We ran r2SCAN meta-GGA on BaYPdNiO₅ [P4mm] and found that its ρ is 6.752 g/cm3, its mean nearest-neighbour distance is 2.095 angstrom, its lattice constant a is 3.904 angstrom, its cell length c is 7.605 angstrom and its mean distance between the palladium site and the 5 closest atoms is 2.044 angstrom.

We ran r2SCAN meta-GGA on ordered AlP₀.₈₇₅As₀.₁₂₅ [Fmm2] and found that its ρ is 2.537 g/cm3, its mean nearest-neighbour distance is 2.372 angstrom, its lattice constant a is 7.774 angstrom, its b-axis length is 15.55 angstrom, its cell length c is 10.99 angstrom and its mean distance between the aluminum site and the 4 closest atoms is 2.380 angstrom.

We ran DFT (PBEsol) on GeTe2 [I-42d] and found that its ρ is 5.696 g/cm3, its mean nearest-neighbour distance is 2.612 angstrom, its lattice constant a is 5.849 angstrom, its cell length c is 11.17 angstrom and its mean distance between the tellurium site and the 2 closest atoms is 2.612 angstrom.

We ran r2SCAN meta-GGA on intermetallic Mg₄Sn₃ [Immm] (under 0.5 GPa pressure) and found that its ρ is 4.666 g/cm3, its mean nearest-neighbour distance is 3.116 angstrom and its relative volume change is -0.992 %.